DFT results

rhombohedral BiAlO<sub>3</sub>(11-20) with a TiO<sub>2</sub>(100) (P4<sub>2</sub>/mnm) overlayer was studied in r2SCAN+rVV10, where its shortest nearest-neighbour distance across the interface equals 1.87 Å.

Sc<sub>3</sub>Si<sub>5</sub> on a 4H-SiC(000-1) substrate was studied in r2SCAN, where its specific interface energy γ<sub>i</sub> equals 1.32 J/m^2.

the MoTeSe/WSeS vdW heterojunction was studied in r2SCAN+rVV10, where its binding energy per unit area equals 17.45 meV Å⁻², its interlayer distance equals 3.443 Å and its dipole-induced potential step at the interface equals -0.008 eV.

Within r2SCAN+rVV10, Ga(010) on Sr-ended SrVO3(001) (cubic perovskite structure) is found to have a work of separation (WoS) of 0.86 J/m^2, a work of adhesion (capped at twice the metal surface energy) of 0.86 J/m^2 and a θ<sub>c</sub> of 110 degrees.

the interface between Ni(111) and Si<sub>2</sub>N<sub>2</sub>O(010) was studied in r2SCAN+rVV10, where its interfacial distance equals 1.52 Å.

a cubic RbBr(100)/InSe(0001) (P6<sub>3</sub>/mmc) junction was studied in r2SCAN+rVV10 with HSE06 band edges, where its valence band step from InSe to RbBr equals -0.93 eV and its conduction band step from InSe to RbBr equals 3.31 eV.

Within r2SCAN, V<sub>3</sub>Ir on an InAlAs<sub>2</sub>(110) substrate is found to have a specific interface energy γ<sub>i</sub> of 1.16 J/m^2.

Within r2SCAN+rVV10 with HSE06 band edges, a monoclinic As<sub>2</sub>Se<sub>3</sub>(010)/orthorhombic Sc<sub>2</sub>Te<sub>3</sub>(001) junction is found to have a valence band step from Sc<sub>2</sub>Te<sub>3</sub> to As<sub>2</sub>Se<sub>3</sub> of -1.40 eV and a conduction band step from Sc<sub>2</sub>Te<sub>3</sub> to As<sub>2</sub>Se<sub>3</sub> of 0.24 eV.

the orthorhombic W<sub>2</sub>C(101)/cubic HfO<sub>2</sub>(111) contact was studied in r2SCAN+rVV10 with HSE06 band edges (remark: this method failed a lab check: a barrier's change between two metals on one substrate), where its Schottky barrier to the conduction band equals 1.74 eV and its Schottky barrier to the valence band equals 3.69 eV.

the ZrNI/ZrSSe vdW heterojunction was studied in r2SCAN+rVV10, where its binding energy per unit area equals 14.34 meV Å⁻², its interlayer distance equals 3.617 Å and its dipole-induced potential step at the interface equals -0.127 eV.

AuCu<sub>3</sub> on an α-Ga<sub>2</sub>O<sub>3</sub>(11-20) substrate was studied in r2SCAN, where its specific interface energy γ<sub>i</sub> equals 2.02 J/m^2.

the interface between Ni(111) and diamond-structured C(001) was studied in r2SCAN+rVV10 (remark: this method failed its lab check), where its work of separation (WoS) equals 4.03 J/m^2, its work of adhesion (capped at twice the metal surface energy) equals 4.03 J/m^2 and its θ<sub>c</sub> equals 51 degrees. Experimentally, Ni on C (graphite) has a work of adhesion of 2.985 J/m² (1773 K, liquid metal, not carbon-saturated, wetting angle).

a cubic SrF<sub>2</sub>(110)/orthorhombic Sc<sub>2</sub>Te<sub>3</sub>(001) junction was studied in r2SCAN+rVV10 with HSE06 band edges, where its valence band step from Sc<sub>2</sub>Te<sub>3</sub> to SrF<sub>2</sub> equals -6.44 eV and its conduction band step from Sc<sub>2</sub>Te<sub>3</sub> to SrF<sub>2</sub> equals 2.30 eV.

Within r2SCAN with HSE06 band edges, Zr on an InAlAs<sub>2</sub>(001) substrate (remark: this method failed a lab check: a barrier's change between two contacts on one III–V crystal; this method failed a lab check: a barrier's change between two nitrides or other such compounds on Si or Ge) is found to have a Schottky barrier to the conduction band of 0.41 eV and a Schottky barrier to the valence band of 0.95 eV.

largely disordered Zn3W on amorphous HfO2 with 4.5 O/nm² between them was studied in r2SCAN with HSE06 band edges (remark: a learned potential made the glass; doubtful), where its Schottky barrier to the valence band equals 3.568 eV.

orthorhombic Pb<sub>3</sub>O<sub>4</sub>(100) with a cubic GaP(110) overlayer was studied in r2SCAN+rVV10, where its work of interfacial separation equals 1.56 J/m^2, its shortest nearest-neighbour distance across the interface equals 1.57 Å and its interfacial dipole shift equals -0.11 eV.

the α-Ti<sub>2</sub>Se(100)/rhombohedral BaTiF<sub>6</sub>(10-10) contact was studied in r2SCAN+rVV10 with HSE06 band edges (remark: this method failed a lab check: a barrier's change between two metals on one substrate), where its Schottky barrier to the conduction band equals 0.51 eV and its Schottky barrier to the valence band equals 6.13 eV.

SiC(110) (F-43m) with a tetragonal CoPt(100) overlayer was studied in r2SCAN+rVV10 (remark: this method failed a lab check: work of separation), where its work of interfacial separation equals 3.44 J/m^2.

Within r2SCAN+rVV10 with HSE06 band edges, a ferroelectric orthorhombic ZrO<sub>2</sub>(100)/HfO<sub>2</sub>(010) (Pbca) junction is found to have a valence band step from HfO<sub>2</sub> to ZrO<sub>2</sub> of 0.33 eV and a conduction band step from HfO<sub>2</sub> to ZrO<sub>2</sub> of -0.18 eV.

Within r2SCAN, crystalline Mo<sub>3</sub>Os/amorphous HfO<sub>2</sub> (remark: a learned potential made the glass; this method failed its lab check) is found to have an eWF of 4.087 eV.

Within r2SCAN+rVV10, TiO<sub>2</sub>(112) (I4<sub>1</sub>/amd) with a cubic LaMg(100) overlayer is found to have a shortest nearest-neighbour distance across the interface of 2.06 Å and an interfacial dipole shift of -1.85 eV.

Within r2SCAN, MoSi<sub>2</sub> on a Si(111) substrate, with segregated Cl is found to have a specific interface energy γ<sub>i</sub> of 1.55 J/m^2.

Within r2SCAN with HSE06 band edges, VPt<sub>2</sub> on an InAlAs<sub>2</sub>(110) substrate (remark: this method failed its lab check) is found to have a Schottky barrier to the conduction band of 0.55 eV and a Schottky barrier to the valence band of 0.81 eV.

Within r2SCAN+rVV10 with HSE06 band edges, the Pt(111)/ML PbI<sub>2</sub> junction (remark: this method failed a lab check: a barrier's change between two contacts, against spectra) is found to have a Schottky barrier to the valence band of 2.051 eV.